| crystal | symmetry | system | method | remark | result | observed |
|---|---|---|---|---|---|---|
| Cd1 Mg3 Te6 Zn2 | P3m1 | - | PET-OMat-S (machine-learned potential) | - | E_f -0.7 eV atom⁻¹ | - |
| Al1 B3 N4 | P-4m2 | -3% biaxial strain parallel to (110) | DFT (PBE) | - | electron band mass 0.47 m₀ | - |
| rutile TiO2 | P42/mnm | - | GFN1-xTB (tight binding) | - | calculated band gap E_g 1.5 eV | band gap 3.1 eV (rutile, nominal reported gap) |
| dhcp Cu | - | - | DFT (r2SCAN) | - | lowest optical-branch frequency at the BZ center (negative for an imaginary mode) 81.81 1/cm | - |
| ordered Hf0.25Ti0.75N | C2/m | +3% biaxial strain parallel to (001) | DFT (r2SCAN) | - | density of states within about 0.2 eV of the Fermi energy 0.453 states/eV per atom; energy difference ΔE with respect to the unstrained lattice 30.48 meV/atom; ⟨σ_∥⟩ (tension positive) 15.51 GPa | - |
| 2H-SiC | - | wurtzite starting geometry | DFT (r2SCAN) | - | E_f -0.4 eV atom⁻¹ | SiC (β, cubic, F-43m): formation enthalpy -65.3 kJ/mol (298 K) |
| Ta3 Ti1 | R-3m | lattice fixed to that of TiMo3 | DFT (PBEsol) | - | bulk resistivity × MFP, basal plane 4.314 10⁻¹⁶ Ω m²; ρλ along the c-axis 4.323 10⁻¹⁶ Ω m² | - |
| zinc-blende GaAs | F-43m | - | HSEsol | - | calculated minimum direct band gap 0.934 eV | band gap 1.43 eV (zincblende) |
| C1 Ta1 Zr2 | P6_3/mmc | - | PET-OMat-S (machine-learned potential) | - | lowest optical-branch frequency at the BZ center (negative for an imaginary mode) 37.72 1/cm | - |
| Lu1 O4 Ta1 | Cmmm | - | r2SCAN0 | - | calculated minimum direct band gap 5.361 eV | - |
| ordered MgS0.25Se0.75 | R3m | - | HSEsol | - | calculated minimum direct band gap 3.532 eV | - |
| double perovskite MgPb2TeO6 | Fm-3m | (001)-plane biaxial strain: +1.5%, cell clamped out of plane | AM05 | - | calculated minimum direct band gap 2.468 eV | - |
| Hf1 O8 V3 | Immm | - | DFT (PBEsol) | doubtful: it includes the strain energy of another functional's geometry | E_f -2.7 eV atom⁻¹ | - |
| S2 Sn1 Te2 Zr1 | - | ultrathin sheet | DFT (PBE) | doubtful | electron work function 5.0 eV | - |
| Pt1 S1 Te3 Ti1 | - | ultrathin sheet, in-plane ε_xx = ε_yy = -1.5% | r2SCAN+rVV10 | doubtful | electron work function 4.4 eV | - |
| TeSe | P3221 | +1.6% biaxial strain in the (0001) plane | PBE+D3(BJ) | - | energy difference ΔE with respect to the unstrained lattice 1.546 meV/atom; ⟨σ_∥⟩ (tension positive) 0.580 GPa | - |
| Au1 Bi1 Cl4 | Cmmm | under 3 GPa | PBE+D3(BJ) | - | calculated band gap E_g 1.0 eV | - |
| Cd4 Mg3 Se1 Te6 | Cm | +1% biaxial strain parallel to (001) | DFT (PBEsol) | - | unit-cell edge length a 15.13 Å; b-axis lattice constant 4.575 Å; c 13.36 Å; density 4.929 g cm⁻³; mean nearest-neighbour distance 2.742 Å; shortest Cd–X distance (X in the first shell) 2.654 Å | - |
| Fe1 Mn3 Ni3 Pt1 | P-4m2 | - | PET-OMat-S (machine-learned potential) | - | C44 95.45 GPa | - |
| ordered Mg0.75Zn0.25O | Pm-3m | - | HSE06@PBE | - | calculated band gap E_g 4.2 eV | - |
| N7 Ti4 Zr3 | R3m | under uniaxial strain of +3% in the [0001] direction | MACE-MPA-0 (machine-learned potential) | - | energy difference ΔE with respect to the unstrained lattice 9.212 meV/atom; uniaxial stress (tension positive) 9.156 GPa | - |
| Al3BN2As2 | Pmm2 | - | DFT (PBE) | - | density 3.878 g cm⁻³; mean nearest-neighbour distance 2.059 Å; unit-cell edge length a 3.433 Å; b-axis lattice constant 3.445 Å; c 9.762 Å; average of the 4 shortest interatomic distances from the N site 1.948 Å | - |
| rock-salt NiO | - | -2.4% biaxial strain parallel to (001) | rigid-ion Morse (force field) | - | energy difference ΔE with respect to the unstrained lattice 14.31 meV/atom; ⟨σ_∥⟩ (tension positive) -11.11 GPa | - |
| Al1 Ni1 | C2/m | -2% biaxial strain parallel to (010) | LDA (VWN) | - | density of states within about 0.2 eV of the Fermi energy 0.496 states/eV per atom | - |
| In1 N1 | - | - | DFT (r2SCAN) | - | lowest optical-branch frequency at the BZ center (negative for an imaginary mode) 86.88 1/cm | - |
| Hg1 Pb4 Rh1 | I422 | under uniaxial strain of +0.75% in the [100] direction | DFT (r2SCAN) | - | c 5.729 Å; density 12.29 g cm⁻³; mean nearest-neighbour distance 3.016 Å; shortest Rh–X distance (X in the first shell) 2.865 Å; distance from rhodium to the furthest atom in its first coordination sphere 3.115 Å; avg. transverse strain ε_T -0.268 % | - |
| InBN2 | P-4m2 | +1.5% uniaxial strain along [110] | revTPSS | without LO-TO splitting | highest phonon wavenumber at q = 0 (without LO–TO splitting) 866 1/cm | - |
| As1 Br1 Na1 Y1 | R3m | +2% biaxial strain parallel to (0001) | DFT (r2SCAN) | - | calculated band gap E_g 2.6 eV | - |
| Al1 N1 | - | under uniaxial strain of -0.75% in the [11-20] direction | DFT (PBEsol) | - | total (electronic + ionic) dielectric constant 9 | unstrained Al1 N1 (wurtzite, P63mc): static permittivity 9.14 |
| Co1 Cu1 Pt1 | P3m1 | - | revPBE | - | density of states within about 0.2 eV of the Fermi energy 0.907 states/eV per atom; average Fermi velocity 3.757 10⁵ m/s; spin polarisation near the Fermi level -62.50 %; largest atomic spin magnetic moment 1.805 Bohr magnetons | - |
| Ge1 P2 Pb1 | P3m1 | - | PET-OMAD-S+D3(BJ) (machine-learned potential) | without LO-TO splitting | highest phonon wavenumber at q = 0 (without LO–TO splitting) 403 1/cm | - |
| ordered SnCd0.5Zn0.5O2 | Pm | - | DFT (PBE) | - | hole effective mass m_h* harmonically averaged over directions 1.729 m₀ | - |